| formula | space group | case | method | remark | V/N [Å³/atom] |
|---|---|---|---|---|---|
| Ge2BiSbTe5 | Cm | - | vdW-DF2 | - | 38.2 |
| Cd3SeTe2 | P63mc | - | PET-MAD-S 1.6 (machine-learned potential) | - | 33.1 |
| KRbMg2Bi2 | P4mm | - | PBEsol0 | - | 33.8 |
| BiIn3Se6 | Pm | - | r2SCAN+D3(BJ)+SOC | - | 27.0 |
| YLiSSe | Cmm2 | - | MACE-MPA-0 (machine-learned potential) | - | 23.0 |
| Mo2CSi | Pmn21 | - | PBEsol | - | 12.6 |
| ZrAgGa2 | P4/mmm | - | r²SCAN | - | 17.5 |
| tin ditelluride (SnTe2) | R-3m | - | SCAN+rVV10 | doubtful: it relaxed to a cell whose proportions differ from the given one's by over 8% | 31.2 |
| ZrAuGa2 | P4/mmm | P = 1.5 GPa | LDA | - | 16.5 |
| WMoRu2 | Pmmm | - | optPBE-vdW | - | 15.0 |
| Ca2ClFAt2 | P-4m2 | - | rVV10 | - | 29.1 |
| Ac4Se3STe2 | Cm | uniaxial strain ε = +1% along [010] | PBEsol | - | 33.9 |